Simulation summary

When thermal NiSi2 ALD on Si-terminated NiSi2(111) with the amidinate precursor Ni(Me-amd)2 followed in turn by the co-reactants SiCl4 and H2 (doses: 10 Pa for 2 s then 100 Pa for 10 s then 100 Pa for 10 s, with 5 s purges, Me-amd: N,N'-dimethylacetamidinate) is calculated with a mean-field microkinetic model on RPBE//rev-vdW-DF2 (worse than guessing on published processes) (remark: this model missed its lab check; growth from the precursor alone may be false; the precursor already loosens a ligand as it lands; the model has no sink for the precursor's carbon, so any that stays limits growth; saturation is unsure, as dense layers rebuild the surface; no growth of NiSi2, with solid Si3N4 favoured; that may be false, as this functional puts deposition too far uphill), the net Ni growth per cycle (100 °C) is 0.00 atoms/nm² and the net Si growth per cycle (100 °C) is 0.00 atoms/nm².